DFT results

| compound | space group | system | observed | theory | maximum local spin moment [μ_B] |
|---|---|---|---|---|---|
| TiBr3 (titanium tribromide) | - | two-dimensional structure | - | LDA | 0.832 |
| rhodochrosite (manganese carbonate) | R-3c | - | ordered moment 5 μB (calcite, for Mn) | LAK | 4.559 |
| GdK2RbS3 | P213 | - | - | PBE+U | 6.880 |
| alpha-sodium iridate | - | - | ordered moment 0.22 μB (for Ir, zigzag order, neutron diffraction) | HSEsol | 0.459 |